First-principles data

According to r2SCAN meta-GGA, Nd7VO4Se8 (Pbam, No. 55) has a mean spins with what they induce (V) of 2 μB.
At the r2SCAN meta-GGA level, TmMnO3 (P63cm) shows a mean spins with what they induce (Mn) of 3.86 μB.
According to r2SCAN+U, CrHfVO6 (P42nm, No. 102) has a mean spins with what they induce (Cr) of 3 μB.
According to r2SCAN meta-GGA, CuNi3O4 (Cmmm) has a mean spins with what they induce (Cu) of 0.75 μB.
At the r2SCAN meta-GGA level, SrFeF6 (R-3m, No. 166) shows a mean spins with what they induce (Fe) of 3.98 μB.
At the r2SCAN meta-GGA level, MgRuNbO6 (P42nm, No. 102) shows a mean spins with what they induce (Ru) of 2.86 μB.
According to r2SCAN meta-GGA, Zn4MnSe4S (Imm2) has a mean spins with what they induce (Mn) of 4.94 μB.
According to r2SCAN meta-GGA, Zr2MnAg (P4/mmm, No. 123) has a mean spins with what they induce (Mn) of 2.06 μB.
According to r2SCAN+U, AgPdCrO4 (Imma) has a mean spins with what they induce (Cr) of 3 μB.
At the r2SCAN+U level, ZnMnF4 (C2/c, No. 15) shows a mean spins with what they induce (Mn) of 5 μB.
At the r2SCAN meta-GGA level, LaCo4Ga8 (I4/mmm, No. 139) shows a mean spins with what they induce (Co) of 1.37 μB.
According to r2SCAN+U, MnRhTaO6 (P42nm) has a mean spins with what they induce (Mn) of 3 μB.
At the r2SCAN+U level, Eu2Cl5 (C2/c) shows a mean spins with what they induce (Eu) of 6.49 μB.
At the r2SCAN meta-GGA level, Ca2AgWO6 (P1, No. 1) shows a mean spins with what they induce (Ag) of 1 μB.
According to r2SCAN meta-GGA, WCoNi (Imm2) has a mean spins with what they induce (Co) of 1.02 μB.
According to r2SCAN meta-GGA, Rb3Cd2PdF9 (P-3m1) has a mean spins with what they induce (Pd) of 2 μB.